* NaTlO2 (space group R-3m): r2SCAN modulus of rigidity 43.7 GPa, elastic modulus 113 GPa
* KCuTe (space group P63/mmc), temperature: 600, doping: 20: scattering in proportion to the density of states in r²SCAN with spin-orbit coupling S (n-type, 10²⁰ cm⁻³, 600 K, τ ∝ 1/DOS) 5 uV/K, thermoelectric power for 10²⁰ holes/cm³ at 600 K in the DOS scattering model 70 uV/K
* LiAlW2O8 (space group P-4m2): r2SCAN magnetic moment per atom 0.00 μB/atom
* Ra5Ba (space group Cmmm): r2SCAN volume per atom 71.2 Å3/atom
* In3I2Cl (space group Cmcm): r²SCAN+rVV10 mass density 5.27 g cm⁻³, energy above the lowest-energy combination of other phases 12 meV/atom, cohesive energy 2.70 eV per atom
* NaIn2S3 (space group P-3m1): r²SCAN+rVV10 ωp,mid/ωp,max (principal values) 1
* NaAlSi2O6 (space group P4_32_12): r2SCAN E_form -2.98 eV per atom; vs experiment: NaAlSi2O6 (jadeite, C2/c): formation enthalpy = -3032.8 kJ/mol, or -3.1433 eV/atom (298 K)
* CsCo4P3 (space group P4mm): r2SCAN mass density 5.85 g cm⁻³, energy above the lowest-energy combination of other phases 36 meV/atom, cohesive energy 4.21 eV per atom, density of states at the Fermi energy 0.45 per eV per atom
* LiZr3PO5 (space group P3m1): r²SCAN, on the structure from HSE06, of the electrons alone, at long wavelengths n_r2SCAN 2.749, birefringence Δn (r2SCAN) 0.552
* RbGeIBr2 (space group Pmc2_1): r²SCAN+rVV10 E_form -1.08 eV per atom
* KN3 (potassium azide) (space group Pnnm): r²SCAN+rVV10 E_form -0.20 eV per atom; vs experiment: KN3 (I4/mcm): formation enthalpy = -1.4 kJ/mol, or -0.00363 eV/atom (298 K)
* PbLuInS4 (space group Pnma): r2SCAN E_form -1.30 eV per atom
* KNbS2 (space group P63/mmc), temperature: 300, bands: hse06, carriers: holes, doping: 19: derived from HSE06 and from r²SCAN's bands fitted to HSE06's (with spin-orbit coupling) calculated band-gap energy (incl. SOC) 1.38 eV
* Li2ZnAl (space group F-43m): r²SCAN+rVV10 lowest plasma energy Ep over electric-field directions 7.25 eV, solar absorptance αs (flat surface) 29 %, plasmonic figure of merit −ε′/ε″ at 555 nm 0.00, power reflection coefficient at 555 nm 14 %, daylight transmittance at a film thickness of 10 nm 74 %, reflectance contrast between polarisations at 555 nm 0 points
* RaPdTl (space group P-62m): PBEsol logarithmic average phonon frequency ω_log 6.1 meV, intrinsic London penetration depth 72 nm, ξ0 (clean limit) 320 nm, superconducting gap variation over the Fermi surface 20 %, λ × mean-squared phonon energy 31 meV²
* Rb2YbBeI6 (space group Cmc2_1): r2SCAN E_form -1.39 eV per atom
* LuSI (space group R-3m): r2SCAN smallest principal value of the conduction-band effective mass tensor 0.65 m₀, electron effective mass in the heaviest direction 5.39 m₀, m*_DOS,e 2.28 m₀, energy of the next band above the CBM at the same k-point, relative to the CBM 1.21 eV, minimum energy separation to the next conduction band for states near the CBM 1.04 eV, minimum eigenvalue of the hole effective-mass tensor 0.46 m₀
* Mg2Ni3Si Laves phase: r2SCAN volume per atom 12.9 Å3/atom
* Au2(SO4)3 (space group Cc): r²SCAN+rVV10 E_form -0.92 eV per atom
* half-Heusler lithium zinc arsenide (space group F-43m): HSE06 calculated band gap 1.52 eV; vs experiment: band gap = 1.5 eV (direct)
* PbAcTe (space group I4/mmm): r2SCAN spectral width of the hyperbolic region 1.01 eV, metric chroma (C*) 9, L* 62, redness (a*) 9, CIE b* 0.00, lowest plasma energy Ep over electric-field directions 1.00 eV
* Ba2YAsO6 (space group Fm-3m): r2SCAN volume per atom 13.8 Å3/atom
* In2GaAsTe3 (space group Pmm2): r²SCAN with spin-orbit coupling r²SCAN single-axis weight of the spin polarisation at the bottom of the conduction band 100 %, conduction-band-edge spin splitting calculated with r²SCAN 130 meV, uniaxial share of the spin texture around the valence band maximum, calculated with r2SCAN 100 %, valence-band-edge spin splitting calculated with r²SCAN 106 meV, CBM Rashba splitting parameter calculated with r²SCAN 2.91 eV Å
* K2NiF4-type Sr2MoO4: r²SCAN+rVV10 E_form -2.81 eV per atom